Calculated properties

formula; system; functional; remark; result
clean (0001) face of Al2O3 in the alpha phase; "C atom (bonded to 2 H, C and Al; C-C 1.54 Å, C-Al 1.99 Å) of intact adsorbed AlEt3, coverage 0.73 × 10¹⁴ cm⁻²"; r2SCAN ΔSCF on r2SCAN+rVV10 geometries; "its lab check passed, but had no case like this; at best metastable, as a reacted form is lower"; EB(C 1s) (adsorbate-free surface E_vac = 0, calibrated to one experimental line) 288.65 eV
bare (0001)-oriented ruthenium surface; "C atom (in C10H9Ru; bonded to H, 2 C and Ru; one of 7 alike) of reacted RuCp2 (split into C10H9Ru (on Ru) and H (on Ru)), coverage 0.99 × 10¹⁴ cm⁻²"; RPBE ΔSCF on r2SCAN+rVV10 geometries; "its lab check passed, but had no case like this; other products may be lower"; C 1s core-level binding energy relative to EF (calibrated against one experimental peak) 284.31 eV
hydroxylated (-111) face of monoclinic-phase HfO2 bearing 2.3 terminal and 2.3 bridging OH groups per square nanometer; "C atom (in C9H17HfN2O3; bonded to 3 H and N; one of 3 alike) of the adsorbed product of the step O-Hf(C5H5)(NMe2)2* + O3 → O-Hf(C5H5)(NMe2)(NMeCH2-OOOH)* (earlier: HfCp(NMe2)3 binds at O-H and loses NMe2 as HNMe2), coverage 0.76 × 10¹⁴ cm⁻²"; r2SCAN ΔSCF on r2SCAN+rVV10 geometries; "its lab check passed, but had no case like this; the product may have lower forms"; EB(C 1s) (adsorbate-free surface E_vac = 0, calibrated to one experimental line) 290.25 eV
bare a-InGaZnO4; C atom (bonded to 3 H and Ga, and to Zn of the surface) of intact adsorbed GaMe3, coverage 0.86 × 10¹⁴ cm⁻²; PBEsol ΔSCF on r2SCAN+rVV10 geometries; "its lab check passed, but had no case like this; one small patch, and a learned potential made the glass; at best metastable, as a reacted form is lower"; EB(C 1s) (adsorbate-free surface E_vac = 0, calibrated to one experimental line) 289.60 eV
dried non-crystalline SiO2 with strained, surface-exposed Si and free OH at an areal density of 1.4 nm⁻²; C atom (bonded to 3 H and C) of intact adsorbed HexSH, coverage 0.69 × 10¹⁴ cm⁻²; HSE06 ΔSCF on r2SCAN+rVV10 geometries; "its lab check passed, but had no case like this; one small patch, and a learned potential made the glass; the surface is metastable, as it has a lower form"; EB(C 1s) (adsorbate-free surface E_vac = 0, calibrated to one experimental line) 289.90 eV
Ir(111), with a quarter layer of O in fcc hollows (2×2); C atom (bonded to H, O and 2 C) of intact adsorbed iPrOH, coverage 0.98 per nm²; r2SCAN ΔSCF on r2SCAN+rVV10 geometries; -; C 1s core-level binding energy relative to EF (calibrated against one experimental peak) 286.11 eV
β-Si3N4(0001) termination carrying 6.0 NH2 + 6.0 NH per nm²; "C atom (in C8H8O2Ru; bonded to H, 2 C and Ru; C-C 1.43 to 1.51 Å, C-Ru 2.23 Å; one of 2 alike) of the adsorbed product of the step Ru(chd)(CO)3 → Ru(chd)(CO)2* + CO (chd = 1,3-cyclohexadiene), coverage 0.67 × 10¹⁴ cm⁻²"; HSE06 ΔSCF on r2SCAN+rVV10 geometries; "its lab check passed, but had no case like this; the product may have lower forms"; EB(C 1s) (adsorbate-free surface E_vac = 0, calibrated to one experimental line) 287.99 eV
bare (110)-oriented molybdenum surface; "C atom (in CF; bonded to F, and to 4 Mo of the surface) of reacted CF2 (split into CF (on Mo) and F (on Mo)), coverage 0.89 × 10¹⁴ cm⁻²"; PBEsol ΔSCF on r2SCAN+rVV10 geometries; "its lab check passed, but had no case like this; other products may be lower"; C 1s core-level binding energy relative to EF (calibrated against one experimental peak) 284.64 eV
bare (111)-oriented copper surface; "C atom (bonded to 3 H and N; one of 2 alike) of intact adsorbed HNMe2, coverage 1.14 × 10¹⁴ cm⁻²"; r2SCAN ΔSCF on r2SCAN+rVV10 geometries; its lab check passed, but had no case like this; C 1s core-level binding energy relative to EF (calibrated against one experimental peak) 285.82 eV
pristine GaN(10-10); "C atom (in CH3; bonded to 3 H, and to N of the surface) of reacted InMe3 (split into CH3In (on Ga and N), CH3 (on N) and CH3 (on Ga)), coverage 1.01 × 10¹⁴ cm⁻²"; HSE06 ΔSCF on r2SCAN+rVV10 geometries; "its lab check passed, but had no case like this; other products may be lower"; EB(C 1s) (adsorbate-free surface E_vac = 0, calibrated to one experimental line) 290.73 eV
Si(100)-(2×1), with one OH and one H on each dimer, and every OH on the same side of the row; "C atom (bonded to 3 H and O; one of 4 alike) of intact adsorbed Hf(OMe)4, coverage 0.85 per nm²"; PBEsol ΔSCF on r2SCAN+rVV10 geometries; its lab check passed, but had no case like this; EB(C 1s) (adsorbate-free surface E_vac = 0, calibrated to one experimental line) 290.76 eV
pristine TiN(100); C atom (bonded to H, 2 C and Pt) of intact adsorbed Pt(MeCp)Me3, coverage 0.86 × 10¹⁴ cm⁻²; r2SCAN ΔSCF on r2SCAN+rVV10 geometries; "its lab check passed, but had no case like this; partly dissociated, with a bond stretched by over 18%"; C 1s core-level binding energy relative to EF (calibrated against one experimental peak) 284.38 eV